r2SCAN0 predicts that WAlO4 (C2/m) (+2.4% biaxial strain in the (001) plane) has a calculated minimum direct energy gap of 3.322 eV.

DFT-PBEsol predicts that Ga2TlAg3S6 (I-4, tetragonal) (constrained to the Ag3TlGa2Se6 lattice) (remark: doubtful: the gap is so narrow that the bands may be crossed or inverted) has a calculated minimum direct energy gap of 0.058 eV.

DFT-PBEsol gives CdZn4O5 (Immm) (+4.5% uniaxial strain along [010], other dimensions held) (remark: doubtful: the gap is so narrow that the bands may be crossed or inverted) a calculated minimum direct energy gap of 0.060 eV.

DD-r2SCANH gives V2CuScO7 (C2, monoclinic) a calculated minimum direct energy gap of 2.353 eV.